DFT results

Rb4AuI3 [Cmmm] by DFT-r2SCAN -> lowest ω<sub>opt</sub>(Γ) (< 0 if imaginary) 22.68 1/cm, one-third of the trace of the high-frequency dielectric tensor 2.835, directionally averaged long-wavelength refractive index 1.684
Ba1 Mg1 O8 S2 [R-3, No. 148] by SevenNet-0+D3(BJ) (machine-learned potential) -> lowest ω<sub>opt</sub>(Γ) (< 0 if imaginary) 94.53 1/cm